DFT results

optB88-vdW on rev-vdW-DF2 geometries predicts that an ordered monolayer of the carboxylic acid C9H18O2 (R-COOH → RCOO* + H*, R = octyl, H* on a surface anion) on bare anatase TiO2(101) (remark: not checked against measurements; a small difference, which magnifies errors; at one density or more, protons moved, so the layer isn't quite the equation's product) has a reaction energy per added molecule (on going from 2.58 to 3.45 per nm², negative if favourable) of -2.2 eV and a reaction energy per added molecule (on going from 3.45 to 5.17 per nm², negative if favourable) of -2.1 eV.
rev-vdW-DF2//r2SCAN+rVV10 gives an inhibitor layer of hexamethyldisilazane (bound by SiMe3(NHSiMe3) → Si2C6H18N* + ½ H2) on clean Cu(111) surface (1.48 nm² cell) (remark: r2SCAN+rVV10 missed its lab check on layers' densities and losses; this layer may not form) a reaction energy per added molecule (from 0 to 0.7 per nm²) of 0.14 eV, a reaction energy per added molecule (from 0.7 to 1.3 per nm²) of -0.07 eV and a reaction energy per added molecule (from 1.3 to 2 per nm²) of 0.19 eV.
optB88-vdW//r2SCAN+rVV10 predicts that an inhibitor layer of diethyl sulfide (bound by Et2S → C2H5S* + C2H5*) on bare Mo(110) (1.54 nm² cell) (remark: r2SCAN+rVV10 missed its lab check on layers' densities and losses) has a reaction energy per added molecule (from 0 to 0.7 per nm²) of -3.40 eV, a reaction energy per added molecule (from 0.7 to 1.3 per nm²) of -3.29 eV, a reaction energy per added molecule (from 1.3 to 2 per nm²) of -3.04 eV, a reaction energy per added molecule (from 2 to 2.6 per nm²) of -2.73 eV and a reaction energy per added molecule (from 2.6 to 3.3 per nm²) of -1.01 eV.
r2SCAN+rVV10 on rev-vdW-DF2 geometries gives an ordered monolayer of the thiol C7H8S (R-SH → RS* + H*, R = benzyl, H* on a surface anion) on bare monoclinic HfO2(-111) substrate (remark: not checked against measurements; a small difference, which magnifies errors; at one density or more, protons moved, so the layer isn't quite the equation's product) a reaction energy per added molecule (on going from 2.29 to 4.58 per nm², negative if favourable) of -1.2 eV.
rev-vdW-DF2//r2SCAN+rVV10 gives an inhibitor layer of N,N-dimethylaniline (bound by PhNMe2 → PhNMe2*) on amorphous Al2O3 with 7.2 OH per nm² (1.11 nm² cell) (remark: r2SCAN+rVV10 missed its lab check on layers' densities and losses; another form might fill its gaps; one patch of a glass that a learned potential made; the slab has a lower form; this layer may not form) a reaction energy per added molecule (from 0 to 0.9 per nm²) of -1.26 eV.
optB88-vdW//r2SCAN+rVV10 predicts that an inhibitor layer of acetylacetone (enol) (bound by Hacac + OH* → C5H7O2* + H2O) on methyl-terminated amorphous SiO2 with residual OH (2.8 Si-CH3 and 1.4 OH per nm²), a model of SiOCH (1.45 nm² cell) (remark: r2SCAN+rVV10 missed its lab check on layers' densities and losses; another form might fill its gaps; one patch of a glass that a learned potential made; the slab may have a lower form; this layer may not form) has a reaction energy per added molecule (from 0 to 0.7 per nm²) of -0.14 eV and a reaction energy per added molecule (from 0.7 to 1.4 per nm²) of 1.12 eV.
optB88-vdW//r2SCAN+rVV10 gives an inhibitor layer of hexanethiol (bound by HexSH → C6H13S* + ½ H2) on pristine (100) surface of TiN (1.78 nm² cell) (remark: r2SCAN+rVV10 missed its lab check on layers' densities and losses; its electronic state is in doubt) a reaction energy per added molecule (from 5.6 to 6.2 per nm²) of 0.19 eV.
rev-vdW-DF2 predicts that an ordered monolayer of the thiol C11H22S (R-SH → RS* + H*, R = undec-10-enyl, H* on a surface anion) on bare monoclinic WO3(001) substrate (remark: not checked against measurements; a small difference, which magnifies errors; at one density or more, protons moved, so the layer isn't quite the equation's product) has a reaction energy per added molecule (on going from 1.84 to 3.69 per nm², negative if favourable) of -1.7 eV.
r2SCAN+rVV10 gives an inhibitor layer of acetylacetone (enol) (bound by Hacac + OH* → C5H7O2* + H2O) on Cu2O(100) with 5.6 bridging OH/nm² (model of native copper oxide) (1.43 nm² cell) (remark: this method missed its lab check on layers' densities and losses) a reaction energy per added molecule (from 0 to 0.7 per nm²) of -0.29 eV, a reaction energy per added molecule (from 0.7 to 1.4 per nm²) of -0.34 eV, a reaction energy per added molecule (from 1.4 to 2.1 per nm²) of -0.37 eV, a reaction energy per added molecule (from 2.1 to 2.8 per nm²) of -0.40 eV and a reaction energy per added molecule (from 2.8 to 3.5 per nm²) of 1.04 eV.
rev-vdW-DF2//r2SCAN+rVV10 gives an inhibitor layer of 3-hexyne (bound by hexyne + H* → C6H11*) on hydroxylated monoclinic ZrO2(-111), with 4.5 bridging OH per nm² (1.33 nm² cell) (remark: r2SCAN+rVV10 missed its lab check on layers' densities and losses; sensitive to the site; this layer may not form) a reaction energy per added molecule (from 0 to 0.8 per nm²) of -1.78 eV, a reaction energy per added molecule (from 0.8 to 1.5 per nm²) of -1.89 eV, a reaction energy per added molecule (from 1.5 to 2.3 per nm²) of -1.71 eV, a reaction energy per added molecule (from 2.3 to 3 per nm²) of -1.75 eV and a reaction energy per added molecule (from 3 to 3.8 per nm²) of -0.89 eV.
optB88-vdW on rev-vdW-DF2 geometries predicts that an ordered monolayer of the alkyne C8H6 (R-C≡CH → RCC* + ½ H2, R = phenyl) on bare Ru(0001) surface (remark: not checked against measurements; a small difference, which magnifies errors) has a reaction energy per added molecule (on going from 3.17 to 3.97 per nm², negative if favourable) of -2.8 eV and a reaction energy per added molecule (on going from 3.97 to 4.54 per nm², negative if favourable) of -1.9 eV.
BEEF-vdW on rev-vdW-DF2 geometries predicts that an ordered monolayer of the phosphonic acid C12H27O3P (R-PO(OH)2 → RPO3H* + ½ H2, R = dodecyl) on bare Ag(111) surface (remark: not checked against measurements; a small difference, which magnifies errors) has a reaction energy per added molecule (on going from 3.47 to 3.97 per nm², negative if favourable) of -0.5 eV and a reaction energy per added molecule (on going from 3.97 to 4.63 per nm², negative if favourable) of -1.0 eV.
optB88-vdW on rev-vdW-DF2 geometries predicts that an ordered monolayer of the thiol C4H10S (R-SH → RS* + H*, R = butyl, H* on a surface anion) on bare rutile SnO2(110) (remark: not checked against measurements; sensitive to the slab's thickness; a small difference, which magnifies errors; at one density or more, the slab's gap closes, so charge may pass between its sides) has a reaction energy per added molecule (on going from 3.11 to 4.66 per nm², negative if favourable) of -0.7 eV.
RPBE//r2SCAN+rVV10 gives an inhibitor layer of aniline (bound by aniline → C6H6N* + H*) on bare C54-TiSi2(001) (1.57 nm² cell) (remark: r2SCAN+rVV10 missed its lab check on layers' densities and losses; the full layer is bonded otherwise than a lone molecule; the slab has a lower form) a reaction energy per added molecule (from 3.8 to 4.5 per nm²) of 1.05 eV and a reaction energy per added molecule (from 4.5 to 5.1 per nm²) of 1.96 eV.
rev-vdW-DF2 gives an ordered monolayer of the alcohol C8H18O (R-OH → RO* + ½ H2, R = octyl) on bare W(110) (remark: not checked against measurements; a small difference, which magnifies errors) a reaction energy per added molecule (on going from 3.54 to 4.04 per nm², negative if favourable) of -2.0 eV and a reaction energy per added molecule (on going from 4.04 to 4.72 per nm², negative if favourable) of -1.9 eV.
optB88-vdW on rev-vdW-DF2 geometries predicts that an ordered monolayer of the alkyne C10H18 (Si-H* + R-C≡CH → Si-CH=CHR*, R = octyl) on (111) face of Si with one Si–H bond per top-layer atom (remark: not checked against measurements; a small difference, which magnifies errors) has a reaction energy per added molecule (on going from 3.13 to 3.91 per nm², negative if favourable) of -3.5 eV and a reaction energy per added molecule (on going from 3.91 to 5.21 per nm², negative if favourable) of -1.3 eV.